The (101) face of tetragonal AgCu4 [P4/mmm] (film thickness 10.6 Å) was studied in DFT-HSE06, where its theoretical band gap equals 0.00 eV.

Within HSE12, Cd replacing Lu (CdLu) in rhombohedral LiLuC2O6 [R-3] (site fraction 1/4) is found to have a theoretical widest gap near the Fermi level of 6.390 eV, a theoretical gap between filled and empty levels of 0.000 eV, a net spin moment of the cell of 1 μB and a largest spin moment on one atom of 0.092 μB.

The (001) surface of Sc4BBi2 [I4/mmm] (7.5 Å film) was studied in r2SCAN+SOC, where its density of states within about 0.2 eV of the Fermi level equals 0.771 states/eV per atom.

Within DFT-r2SCAN, the (10-10) surface of MgYNi2Ga2 [P-3m1] (14.4 Å film) is found to have a mean distance to the nearest neighbour of 2.522 Å, a distance between the film's outermost nuclei of 13.21 Å and a shortest distance between two atoms of 2.295 Å.